Computed values

compound, space group, case, functional, remark, result
K2N2Cl(010) surface, "C2/m, monoclinic", thickness t = 8.4 Å, PET-MAD-S 1.6 (machine-learned potential), -, surface energy per unit area 0.3 J/m²
SnHf3S8, "P2/m, monoclinic", -, LDA, -, electron band mass 0.38 m_e
Co2BaN2(101) surface, "I4/mcm, tetragonal", thickness t = 7.5 Å, WC, -, E_vac − E_F 2.9 eV
magnesium aluminum oxide, "Cmcm, orthorhombic", "germanium-for-magnesium substitution, substituted fraction x = 1/6", HISS, -, calculated largest energy gap near the Fermi level 5.678 eV; calculated E_gap (HOMO-LUMO) 5.678 eV
lithia(311) surface, "Fm-3m, cubic", thickness t = 5.5 Å, LDA, -, CBM depth below vacuum 1.6 eV
Zr2Ti5HfO2, "I4/mmm, tetragonal", -, AM05, doubtful: it includes the strain energy of another functional's geometry, E_form -1.1 eV/atom
Ga4NP3(11-20) surface, "P3m1, trigonal", thickness t = 7.4 Å, HSE06, -, valence band maximum below the vacuum level 5.9 eV
cubic La2O3, Ia-3, "Sr substituting for La (site 1 of 2), 1 in 16", PBEsol, -, substitution energy E_sub 3.7 eV